Calculated properties

SOGGA gives a (010) slab of beta-UCdO4 (film thickness 3.5 Å) an electron affinity (EA) of 4.38 eV. DFT-PBEsol gives a Te substitutional on Cu in delafossite LaCuO2 (25% Te doping) a calculated maximum bandgap in the neighbourhood of the Fermi energy of 2.341 eV and a calculated energy gap between occupied and unoccupied states of 0.000 eV. DFT-r2SCAN predicts that the (11-20) surface of ULa2O6 [P-3m1] (7.8 Å film) has a specific surface energy of 0.99 J/m2. DFT-HSE06 predicts that Mg3Gd [Fm-3m, no. 225] (remark: not the ground state) has a density of states N(E) averaged over approximately E_F ± 0.4 eV of 0.355 states/eV per atom, a spin polarization near E_F of 10.44 % and a maximum local spin moment of 7.007 μ_B. DFT-r2SCAN predicts that the (100) surface of LaZr2Ga2 [I4/mmm] (6.4 Å film) has a density of states N(E) averaged over approximately E_F ± 0.2 eV of 1.136 states/eV per atom. DFT-r2SCAN predicts that a neutral As-site vacancy (5-fold site) in Sr2Cu4GeAs3 [P-4m2, no. 115] (30 atoms per supercell, pure elements as reference) has an energy of formation of 3.04 eV. MACE-MPA-0 (machine-learned potential) gives a Ga substitutional on Ge (5-fold site) in Ca2Ir4ZnGe3 [C222, no. 21] (1 of 9 replaced) an energy of substitution of 0.35 eV. HISS predicts that a (10-11) slab of hexagonal Ti3Sn (film thickness 3.4 Å) has a WF of 3.83 eV. r²SCAN+rVV10 gives V2CoPd [P4/mmm, no. 123] a density of states N(E) averaged over approximately E_F ± 0.2 eV of 0.993 states/eV per atom and a mean Fermi speed of 3.464 10⁵ m/s. DFT-r2SCAN gives a (10-10) slab of Sc2Mn3Ge [P6_3/mmc, no. 194] (film thickness 4.2 Å) (remark: doubtful) a WF of 3.27 eV. HSE12s predicts that a (10-10) slab of CoPtCu4 [P-3m1, no. 164] (film thickness 4.5 Å) has a calculated E_gap of 0.00 eV. DFT-PBEsol predicts that a neutral Hf-on-Nb antisite (site 1 of 2) in HfNb2VN4 [P3m1, no. 156] (32-atom supercell) has a density of states N(E) averaged over approximately E_F ± 0.4 eV of 0.338 states/eV per atom. HSE06@PBE predicts that a 2D sheet of Sn2S3Se [Cm, no. 8] (1-layer) has a calculated E_gap of 1.86 eV. HISS predicts that a (100) slab of Au8Ag3 [C2/m, no. 12] (film thickness 8.8 Å) has a calculated E_gap of 0.00 eV. DFT-r2SCAN gives a Pd substitutional on Rh (site 2 of 3) in La2Rh4AgAs3 [C222, no. 21] (1 of 12 replaced) a lattice parameter a of 5.991 Å, a lattice constant b of 6.011 Å, a cell parameter along the c axis of 10.51 Å, a mean dopant–neighbour distance over the 4 closest atoms of 2.562 Å and a ΔV/V (per-atom volumes) of 0.607 %. DFT-HSE06 predicts that a neutral Cu interstitial in RaCuB2O5 [C2] (27-atom cell) (remark: doubtful) has a calculated maximum bandgap in the neighbourhood of the Fermi energy of 1.900 eV and a cell spin magnetic moment of 2 μ_B. PET-OMat-S (machine-learned potential) predicts that BaPdRhCd [Pmn2_1, no. 31] has a volume per atom of 26.5 Å³/atom. optB88-vdW gives a neutral W-site vacancy in Ta3W2Mo4 [P-3m1, no. 164] (36-atom supercell) a density of states N(E) averaged over approximately E_F ± 0.4 eV of 0.658 states/eV per atom. DFT-PBEsol gives a (110) slab of RhZnSn [F-43m, no. 216] (film thickness 10.7 Å) (remark: doubtful) a density of states N(E) averaged over approximately E_F ± 0.2 eV of 0.507 states/eV per atom. DFT-r2SCAN gives a (11-20) slab of HgSbP [P3m1, no. 156] (film thickness 5.8 Å) a specific surface energy of 0.30 J/m2. DFT-PBEsol predicts that the (100) surface of InAl4PSb4 [I-4] (19.2 Å film) has a valence band maximum below the vacuum level of 5.00 eV. PBEsol+SOC gives Fe2PtNi [I4/mmm, no. 139] a density of states N(E) averaged over approximately E_F ± 0.2 eV of 0.661 states/eV per atom, a maximum local spin moment of 2.748 μ_B and a maximum absolute local orbital moment of 0.072 μ_B. DFT-r2SCAN gives a neutral In vacancy (site 3 of 5) in Ca3MgIn12 [P4/mmm] (32-atom cell, from the pure elements) (remark: doubtful) an energy of formation of 0.58 eV. optB88-vdW gives a (010) slab of RhPd5 [Cmmm, no. 65] (film thickness 17.4 Å) (remark: doubtful: it includes the strain energy of another functional's geometry) a specific surface energy of 1.79 J/m2.